Simulation summary

With r²SCAN, we obtain for CaGa2Al2 (P4/nmm) a density of states at the Fermi level of 0.21 per eV per atom.